Computed values

the gas-phase dissociation WOS⁻ → WS + O⁻ | ωB97M-V//ωB97X-D3(BJ) (remark: not checked against measurements; a ground state's spin is unsure) | D(0 K) 7.73 eV